Simulation summary

r2SCAN predicts that Sn2InPtBa (Imm2) has a V/N of 27.1 A^3/atom.
r2SCAN predicts that Ba6O5Se (C2/m) has a V/N of 23.8 A^3/atom.
r2SCAN gives Hf2CAs (P6_3/mmc) a V/N of 15.8 A^3/atom.
r2SCAN+U gives Pu2Fr2O7 (C2/m) a V/N of 19.9 A^3/atom.